formula; space group; case; expt.; theory; result
β-Ge3N4; P63/m; +1.2% shear strain between [1-100] and [11-20]; -; hybrid DFT (HSE06); "computed smallest direct gap 3.834 eV; energy relative to the unstrained cell 0.441 meV/atom; shear stress 0.961 GPa"
tetragonal MnV4Co2Pd; I4/mmm, no. 139; -; -; DFT-PBEsol; lowest optical phonon at the zone centre (negative if imaginary) -118.2 cm⁻¹
monoclinic Hf4N3; C2/m, no. 12; -; -; DFT (r2SCAN); mean distance from the Hf site to its first shell of neighbours 2.251 Å
cubic Kr; Fm-3m, no. 225; biaxial ε∥ = +2%, (111) plane; unstrained Kr (solid, Fm-3m): band gap 11.61 eV; HSE06+D3; computed band gap 8.62 eV